HISS gives a K2Pt(111) slab (Fm-3m) (8.6 Å slab) (remark: doubtful: it includes the strain energy of another functional's geometry) a surface energy of 0.2 J/m2. SevenNet-0+D3(BJ) (machine-learned potential) gives ZrHf2S6 (P-31m) a shear modulus (Hill average) of 24.28 GPa, a Young's modulus (Hill average) of 61.62 GPa, an elastic constant C11 of 130.6 GPa, an elastic constant C12 of 40.67 GPa, an elastic constant C13 of 18.49 GPa and an elastic constant C33 of 45.33 GPa. HISS+SOC predicts that a ZrMo2SiC4(11-20) slab (P3m1) (8.5 Å slab) (remark: doubtful: it includes the strain energy of another functional's geometry) has a surface energy of 2.1 J/m2. r2SCAN gives a neutral H interstitial in Cr3As (Pm-3n) (supercell of 32 atoms) a density of states within about 0.4 eV of the Fermi level of 0.822 states/eV per atom. PBEsol gives Na6CrFeSi2C2O14 (Pm) (remark: not the ground state) a longitudinal speed of sound in a polycrystal of 6.090 km/s, a transverse speed of sound in a polycrystal of 3.095 km/s and an elastic Debye temperature of 456.8 K. HSE06+D3 gives a 2D form of TiSnPtS6 (R3) (1-layer-thick film) (remark: doubtful) a calculated band gap of 1.8 eV. r2SCAN+rVV10 predicts that a ZrNi2Si2(100) slab (I4/mmm) (5.6 Å slab) has a density of states within about 0.2 eV of the Fermi level of 0.729 states/eV per atom. HSE06 gives a KCdBiCl6(11-20) slab (P312) (10.4 Å slab) a surface energy of 0.2 J/m2. r2SCAN predicts that Ni4Cu4Zn (I4/mmm) has a formation energy of 0.0 eV/atom. PBEsol gives a Tl dopant on an Al site (11-fold site) in δ-Pd2Al3 (P-3m1) (1 of 27 replaced) a substitution energy of 1.5 eV. r2SCAN predicts that Sc3GeS2 (P-3m1) has a volume of 19 Å³/atom. PBEsol predicts that a Cs2PdH4(100) slab (P42/mnm) (15.3 Å slab) has an ionization potential of 4.2 eV.